Simulation summary

Q: What does DFT-PBE give for InGa2AlO6 (R3) (-0.75% biaxial strain in the (0001) plane)?
A: The effective mass of electrons is 0.24 m₀.

Q: What does DFT-PBE give for LaSc2LuO6 (R32) (on the lattice of LaSc2BiO6)?
A: The theoretical energy band gap is 3.55 eV.